Computed values

At the one-shot HSE06 on r2SCAN+rVV10 orbitals and geometries level, an m-HfO2 (111) slab in vacuum (P21/c, 6 cation layers) (bare, La_Hf and H_i co-doping, 1 and 1 per 49 Å² cell, dopants in the subsurface cation layer) (remark: not checked against measurements; the k-mesh can miss a band edge) shows an IP (surface near the dopants) of 7.30 eV, an ionization energy I of the face farther from the dopants of 7.59 eV, an electron affinity (E_vac − EC), near-dopant face of 1.88 eV, a depth of the conduction band minimum below the vacuum level of the far face of 2.16 eV and a computed bandgap (counting any surface states) of 5.42 eV.
According to r2SCAN on HSE06 geometries, N replacing O neighboring C replacing O in monoclinic zirconium(IV) oxide (P21/c, monoclinic) (charge 0, spin 1/2, on the O site with 4 Zr at a mean 2.21 Å and the O site with 3 Zr at a mean 2.09 Å, about C1 symmetry, nucleus: Zr with 5 O at 2.05 to 2.20 Å, 1 N at 2.11 Å and 1 C at 2.17 Å, 2.11 Å from the atom with the most spin) (remark: this charge is never the stable one; the sign means little, as η is near 1) has a ⁹¹Zr quadrupole coupling constant CQ of -26.6 MHz.